| Formula | System | Functional | Remark | Result |
|---|---|---|---|---|
| amorphous oxide of In and Ga in the atomic ratio 2:1 | In atom (bonded to 5 O; to 6 O without the defect; 3.73 Å from the defect) at an O vacancy (charge +2; the missing O was bonded to 2 In and 1 Ga; nearest metals Ga at 2.0 Å, In at 2.3 Å, In at 2.6 Å, Ga at 2.9 Å and Ga at 3.7 Å) | r2SCAN | such values missed their lab check, which had only other elements; a learned potential made the glass | ¹¹⁵In NQCC (C_Q) 287 MHz; asymmetry parameter η of the electric field gradient tensor 0.61 |
| amorphous oxide of In and Zn in the atomic ratio 5:1 | In atom (with a share of the trapped electrons; neighbours O at 2.09, 2.22, 2.25, 2.37 and 2.40 Å; nearest metal In at 2.89 Å; 3.95 Å from the defect) at interstitial H (charge -1; as a hydroxyl; nearest metals In at 2.5 Å, In at 2.5 Å, In at 2.6 Å, In at 2.9 Å and In at 2.9 Å) | r2SCAN | such values missed their lab check, which had only other elements; a learned potential made the glass; the structure isn't a minimum in HSE06; it may ionize in a larger cell; metals trap two of the electrons, and in HSE06 such forms are almost never as stable as charge +1; includes a lasting rearrangement of the glass | ¹¹⁵In NQCC (C_Q) -258 MHz; asymmetry parameter η of the electric field gradient tensor 0.73 |
| amorphous oxide of In and Zn in the atomic ratio 2:1 | In atom (bonded to 6 O at 2.10 to 2.64 Å), defect-free, quenched sample 4 | LAK on r2SCAN geometries | such values missed their lab check, which had only other elements; a learned potential made the glass | ¹¹⁵In NQCC (C_Q) 134 MHz |
| amorphous In-Ga-Zn-O (In:Ga:Zn = 3:2:1) | In atom (with a share of the trapped electrons; neighbours O at 2.15, 2.21 and 2.22 Å; nearest metal Ga at 2.69 Å; 3.52 Å from the defect) at interstitial H (charge -1; as a hydroxyl; nearest metals Ga at 2.6 Å, Ga at 2.6 Å, In at 2.6 Å, Ga at 2.6 Å and In at 2.7 Å) | HSE06 on r2SCAN geometries | such values missed their lab check, which had only other elements; a learned potential made the glass; it may ionize in a larger cell; metals trap two of the electrons, and in HSE06 such forms are almost never as stable as charge +1 | ¹¹⁵In NQCC (C_Q) -220 MHz; asymmetry parameter η of the electric field gradient tensor 0.59 |
| amorphous In-Ga-Zn-O (In:Ga:Zn = 10:1:1) | In atom (bonded to 6 O; 3.49 Å from the defect) at an O vacancy holding two H (charge +2; as one H on metal and a hydroxyl; the missing O was bonded to 2 Ga and 1 Zn; nearest metals Ga at 1.8 Å, Zn at 1.9 Å, Ga at 2.8 Å, Ga at 3.2 Å and In at 3.5 Å) | LAK on r2SCAN geometries | such values missed their lab check, which had only other elements; a learned potential made the glass | ¹¹⁵In NQCC (C_Q) -255 MHz |
| amorphous oxide of In and Zn in the atomic ratio 1:2 | In atom (bonded to 5 O at 2.09 to 2.22 Å) (the higher in coupling of 2 such), defect-free, quenched sample 7 | LAK on r2SCAN geometries | such values missed their lab check, which had only other elements; a learned potential made the glass | ¹¹⁵In NQCC (C_Q) 198 MHz |
| a-In$_2$O$_3$ | In atom (bonded to 6 O; 2.69 Å from the defect) at interstitial H (charge +1; as a hydroxyl; nearest metals In at 2.4 Å, In at 2.7 Å, In at 2.7 Å, In at 2.8 Å and In at 2.8 Å) | HSE06 on r2SCAN geometries | such values missed their lab check, which had only other elements; a learned potential made the glass | ¹¹⁵In NQCC (C_Q) -185 MHz |
| amorphous oxide of In and Ga in the atomic ratio 3:1 | In atom (bonded to 6 O; to 7 O without the defect; 2.42 Å from the defect) at an O vacancy (charge 0; the missing O was bonded to 4 In; nearest metals In at 1.8 Å, In at 2.0 Å, In at 2.4 Å, In at 2.6 Å and In at 3.3 Å) | HSE06 on r2SCAN geometries | such values missed their lab check, which had only other elements; a learned potential made the glass; it may ionize in a larger cell | ¹¹⁵In NQCC (C_Q) -193 MHz |